HSE06+D3 run on PbBiO₂Cl (space group I4mm) finished: energy of formation = -1.3 eV/atom
r2SCAN meta-GGA run on U₃O₅F₂ (space group C2/m) finished: volume = 13 Å³/atom